Calculations on Li2TlSbBr6 [R-3] with r²SCAN+rVV10 yield a V_zz(Li) of 0.00 ×10²¹ V/m², a V_zz(Tl) of -8.58 ×10²¹ V/m², a η of the EFG at Tl of 0.00, a V_zz(Sb) of 0.69 ×10²¹ V/m², a η of the EFG at Sb of 0.00 and a magnitude of C_Q(Sb) of 9.09 MHz. Calculations on AcMgPuO₆ [P312] with r²SCAN+U yield a V_zz(O) of 5.04 ×10²¹ V/m², a η of the EFG at O of 0.03, a magnitude of C_Q(O) of 3.12 MHz and a highest nuclear quadrupole resonance frequency of oxygen of 0.936 MHz.